Simulation summary

Crystal & Symmetry & System & Functional & Remark & Result \\
\hline
Cs2TlCl5 & I4mm & +0.75% [110] uniaxial strain & DFT (LDA) & - & hole effective mass (harmonic mean over directions) 1.579 mₑ; E_strained − E_unstrained 0.088 meV/atom; uniaxial stress (tension positive) 0.116 GPa \\
BaSrRhH5 & Imm2 & +2.4% uniaxial strain along [100] & vdW-DF-cx & doubtful & hole effective mass (harmonic mean over directions) 1.386 mₑ \\
ordered Cd0.125Mg0.875S0.75Se0.25 & P3m1 & - & DFT (r2SCAN) & - & hole effective mass (harmonic mean over directions) 0.698 mₑ \\
Ag2HfWO6 & Fm-3m & - & TASK & - & hole effective mass (harmonic mean over directions) 1.831 mₑ \\